Crystal	Symmetry	System	Theory	Voronoi atomic spin population ρ [electrons]
monoclinic HfO2	P21/c	Sn on Hf's site next to interstitial Cu, charge +2, spin 1/2, about C1 symmetry, nucleus: O with 1 Cu at 1.91 Å, 2 Hf at 2.15 to 2.21 Å and 1 Sn at 2.17 Å, 1.91 Å from the atom with the most spin	r2SCAN on HSE06 geometries	0.105
4H-SiC	-	Os at the Si position, 4H polytype, charge -1, spin 1/2, on the hexagonal site of Si, about Cs symmetry, nucleus: C with 3 Si at 1.85 to 1.88 Å and 1 Os at 2.00 Å, 2.0 Å from the atom with the most spin, mean of 2 alike	r2SCAN on HSE06 geometries	0.037